Simulation summary

Ba3Te2S (P-3m1) was studied in r2SCAN+rVV10, where its Ba RMS displacement per axis at 0 K equals 0.041 Å, its Te RMS displacement per axis at 0 K equals 0.042 Å and its S RMS displacement per axis at 0 K equals 0.059 Å.
MnPd7 (No. 225) was studied in r2SCAN, where its Mn RMS displacement per axis at 0 K equals 0.045 Å and its Pd RMS displacement per axis at 0 K equals 0.036 Å.
stannite Cu2CdGeSe4 was studied in r2SCAN, where its Cu RMS displacement per axis at 0 K equals 0.055 Å, its Cd RMS displacement per axis at 0 K equals 0.047 Å, its Ge RMS displacement per axis at 0 K equals 0.041 Å and its Se RMS displacement per axis at 0 K equals 0.043 Å.
DyCrTeO6 (P-31c) was studied in r2SCAN+U, where its Dy RMS displacement per axis at 0 K equals 0.031 Å, its Cr RMS displacement per axis at 0 K equals 0.036 Å, its Te RMS displacement per axis at 0 K equals 0.028 Å and its O RMS displacement per axis at 0 K equals 0.053 Å.